Computed values

According to rev-vdW-DF2 on r2SCAN+rVV10 geometries, one NH3 molecule in low-density amorphous SiO2 (diffusion bottleneck of a single cell, in an Si9O9 ring, centered 2.8 Å from the closest atom of the guest-free glass, closest contact d(H–O) = 2.33 Å) (remark: not checked against measurements; the glass is a bond-switching model; one of the path's saddles is unconfirmed, so the barrier may be too low; a lower path may be missing; the top is approximate, as no saddle converged) has an energy barrier for permeation from the gas phase to the highest saddle point on the most favourable path through the glass of -0.18 eV and a migration barrier from the lowest-energy site to the highest saddle point on the most favorable path through the glass of 0.55 eV.